Q: What does r2SCAN on a learned potential's paths give for Vac_Si migration in CSi3 (P-4m2, No. 115) (path: the easiest that leads in all three directions)?
A: The 3D migration barrier is 3.04 eV.

Q: What does r2SCAN on a learned potential's paths give for Pb diffusing interstitially in ordered PbZr0.5Ti0.5O3 (I4mm, No. 107) (ion charge: 2, path: the easiest that leads in all three directions)?
A: The 3D migration barrier is 1.05 eV.

Task: estimate the r2SCAN+rVV10 on a learned potential's paths result for Sn diffusing interstitially in ordered Sn0.5Ge0.5Te (R3m, No. 160) (ion charge: 2, path: the easiest that leads in all three directions).
Answer: 3D migration barrier 1.88 eV

Task: estimate the r2SCAN+U on a learned potential's paths result for Va_O migration in Ba3O7V2 (I4/mmm, No. 139) (ion charge: -2, path: the easiest that leads in all three directions).
Answer: 3D migration barrier 2.45 eV

Q: What does r2SCAN+U on a learned potential's paths give for Gd migration by the vacancy mechanism in GdVO3 (Pnma) (charge: 3, path: the easiest that leads in all three directions)?
A: The 3D migration barrier is 3.13 eV.

Task: estimate the r2SCAN on a learned potential's paths result for Vac_C migration in C3Ta2Ti2 (C2/m, No. 12) (path: the easiest that leads in all three directions).
Answer: 3D migration barrier 4.53 eV

Q: What does r2SCAN+U on a learned potential's paths give for Fe migration by the interstitial mechanism in FeNb2O6 (Pbcn) (charge: 2, path: the easiest that leads in all three directions)?
A: The 3D migration barrier is 2.96 eV.

Task: estimate the r2SCAN on a learned potential's paths result for Vac_Ag migration in AgGaSe4Zn2 (I-42m, No. 121) (ion charge: 1, path: the easiest that leads in all three directions).
Answer: 3D migration barrier 1.58 eV